First-principles data

| compound | space group | system | functional | remark | net magnetic moment [μB per atom] | experiment |
|---|---|---|---|---|---|---|
| Cu1 Ga1 O6 Ti2 | P4/mmm | - | PBE | - | 0.0 | - |
| Cd1 Mn1 O2 | R3̄m | -1.2% biaxial strain in the (0001) plane | PBEsol | - | 1.2 | - |
| Hf2ZrVS8 | P-3m1 | - | PBE+D3(BJ) | - | 0.1 | - |
| O5 Rb1 V2 | Pmmn | - | PBE | doubtful: a reported test of magnetic order or of stability may not show what is said of it | 0.1 | - |
| Ag1 Ti3 | Pm3̄m | -1% biaxial strain in the (001) plane | PBE | doubtful | 0.2 | - |
| nickel selenide | R3̄m | - | LAK | - | 0.0 | - |
| Fe3Al | Fm-3m | - | PBEsol | - | 1.5 | saturation moment per atom = 1.3 μB |
| FeMnPdNi | Pmmm | on the lattice of FePtPdNi | PBE | - | 1.8 | - |
| bcc Fe | Im-3m | - | PBE | - | 2.3 | saturation moment per atom = 2.22 μB (ground state) |
| Sn2VMn3O8 | C2/m | - | PBE+U | - | 0.2 | - |
| Cl4 I4 Sb1 V1 | Pmmm | +3% shear strain between [100] and [001] | LDA | - | 0.1 | - |
| PbCaFeBiO6 | F-43m | - | r²SCAN | - | 0.5 | - |